Crystal; System; Theory; Remark; Middle principal static permittivity; Highest principal static permittivity
rutile-type TiO2 with 2 substitutional La on the Ti sublattice and 1 vacancy on the O sublattice per 16-formula-unit cell; lowest in energy of the configurations sampled, zero-stress P1 structure, undistorted rutile axes a ≤ b, monodomain at 0 K with strain held fixed; DFT-PBEsol; "the same calculation in r2SCAN+rVV10 missed its lab check; the rutile cell is partly reconstructed; the rutile cell can't hold a distortion that may lower it; a very soft mode makes the permittivity uncertain along one axis; the cell is polar, so this may be a frozen ferroelectric's response; undoped rutile TiO2 comes out much too soft"; 67.2; 230